DFT results

compound & space group & functional & calculated band gap [eV] \\
\hline
Cu2(OH)3Cl & P21/c & HSE06 & 3.8 \\
Na3PaNp2S6 & C2/m & HSE06 & 0.0 \\
Li2TaO3 & C2/m & HSE06 & 1.5 \\
TiPd₅Ge & P4/mmm & HSE06 & 0.0 \\
Nb4AlC2Sb & P-6m2 & r2SCAN & 0.0 \\
Mn₂Sb₃O₆Cl & P2/c & HSE06 & 3.2 \\
LaInO & P4/nmm & HSE06 & 0.0 \\